PBEsol+D3(BJ) run on chalcopyrite zinc silicon phosphide, biaxial ε_∥ = +2%, (100) plane finished: computed bandgap energy = 1.15 eV [experiment: unstrained ZnSiP2 (chalcopyrite, I-42d): band gap 2.07 eV (pseudodirect)]
DFT (r2SCAN) run on Ca₄AsTe₂Cl (space group I4/mmm, #139), with the lattice vectors of Ca₄SbTe₂Cl finished: computed bandgap energy = 1.94 eV
hybrid DFT (HSE06) run on LiCuS (space group P63/mmc) finished: computed bandgap energy = 2.04 eV [experiment: LiCuS (phase not stated): optical gap 2.5 eV (assuming forbidden direct transition, sputtered film, optical transmission and reflection)]
PBEsol+U run on EuMg2Ag (space group Cmcm) finished: computed bandgap energy = 0.00 eV
GW (G₀W₀@r²SCAN) run on RbCN (space group Cc, #9), with the lattice vectors of KCN finished: computed bandgap energy = 8.66 eV
evGW0@r²SCAN run on GaAsSSe₃ (space group P1, #1) finished: computed bandgap energy = 1.80 eV
hybrid DFT (HSE06) run on D023 Pd₃In, biaxial ε_∥ = +2%, (100) plane finished: computed bandgap energy = 0.00 eV
hybrid DFT (HSE06) run on HfGeSi₂O₈ (space group Immm, #71) finished: computed bandgap energy = 4.61 eV